Compound & Symmetry & System & Functional & Remark & Result & lab value \\
\hline
LaPd2Cu & Pnma & - & r²SCAN & - & E_form -0.64 eV/atom & - \\
Co21Sn2B6 & Fm-3m & - & r²SCAN & - & magnetic moment 0.92 μB per atom & saturation moment per atom = 0.514 μB (tau (Cr23C6 type), per Co atom, extrapolated to 0 K and infinite field) \\
Ta4GeB & P4/mcc & - & r2SCAN+rVV10 & - & magnetic moment 0.00 μB per atom & - \\
TiCuGa2 & P4/mmm & - & r²SCAN & - & magnetic moment 0.00 μB per atom & - \\
Ca2ZrO4(111) & Pbam & - & HSE06, as a correction to r2SCAN & - & electron affinity χ calculated with HSE06 0.49 eV; IP_HSE06 6.01 eV & - \\
Pb7CdTi8O24 & Pm-3m & - & HSE & - & E_form -2.31 eV/atom & - \\
Y6Zn23 & Fm-3m & - & r²SCAN & - & incompressibility 84 GPa & - \\
MoSn2(10-10) & P6_222 & - & r²SCAN & - & surface energy 1.19 J/m^2 & - \\
Rb2CdSnTe4 & I-42m & - & HSE06+D3 & - & magnetic moment 0.00 μB per atom & - \\
beta-PbO & Pbcm & N on O's site & the study of a defect (r2SCAN+rVV10, along one configuration coordinate) & - & defect luminescence FWHM at 300 K 0.38 eV; HR factor of the defect 12.3 & - \\
SmZnPO(10-14) & R-3m & - & r²SCAN & - & surface energy 0.70 J/m^2 & - \\
TaTeS & P3m1 & - & r2SCAN+rVV10 & - & magnetic moment 0.00 μB per atom & - \\
defect pyrochlore CsW2O6 & - & - & GGA-PBEsol & - & largest atom-resolved magnetic moment 0.20 μB; saturation magnetization 0.08 T; absolute spin polarisation at the Fermi level 91 %; energy of the lowest non-ferromagnetic order relative to the ferromagnetic state 13 meV per magnetic atom & - \\
Hf3Se2 & I4/mmm & - & r²SCAN & - & E_form -1.07 eV/atom & - \\
zabuyelite (Li2CO3) & - & - & r²SCAN & - & E_form -2.02 eV/atom & formation enthalpy = -2.1003 eV/atom (298 K) \\
V64NiAl31C32 & P-6m2 & - & GGA-PBEsol & - & cell volume per atom 11.7 Å³/atom & - \\
Ta2Te & P4/nmm & - & r2SCAN+D4 & - & exfoliation energy (E_exf) 25.2 meV/Å^2; non-dispersion part of the exfoliation energy 9.99 meV/Å^2 & - \\
Sr7PbBi2O2 & I4/mmm & - & r2SCAN+rVV10 & - & cell volume per atom 29.5 Å³/atom & - \\
Zn(NO3)2 & Pa-3 & - & the study of doping limits (r2SCAN, against HSE06's band edges) & - & E_CBM − E_pin for n-type doping 2.23 eV; p-type Fermi level limit above Ev 1.23 eV & - \\
CaZn3O4 & Cm & (010) surface & r²SCAN & - & surface energy 0.77 J/m^2 & - \\
ThIr2Si2 & P4/nmm & - & r²SCAN & - & G-modulus 92 GPa; Young's modulus of elasticity 241 GPa & - \\
Ta63SbN64 & Fm-3m & - & r²SCAN & - & E_form -0.94 eV/atom & - \\
PdGa24B7N32 & P1 & - & r²SCAN & the magnetic order is undecided & largest atom-resolved magnetic moment 0.32 μB; saturation magnetization 0.02 T; energy of the lowest non-ferromagnetic order relative to the ferromagnetic state 0.0 meV per magnetic atom & - \\
antiperovskite Ca3SnO(110) & Pm-3m & - & r²SCAN & - & molecular NH3 adsorption energy (DFT, r2SCAN) -0.80 eV & - \\